With r2SCAN+D4, we obtain for POF3 (P21/c) a lattice energy of 37.8 kJ/mol.
Calculations on BaCsCl3 (Pnma) with r2SCAN+rVV10 yield a density of 3.56 g/cm³ and a cohesive energy of 4.11 eV/atom.
With DFT (r2SCAN), we obtain for Ta4NiP (P4/mcc) a density of 14.61 g/cm³, an energy above competing phases of 46 meV/atom, a cohesive energy of 7.15 eV/atom and a states at Fermi level of 0.65 per eV per atom.
With r2SCAN+U, we obtain for FeCoCs3O5 (Pm) a largest atomic moment of 3.50 μB, a magnetisation of 0.00 T and a lead of parallel spins over the best other order of -368 meV per magnetic atom.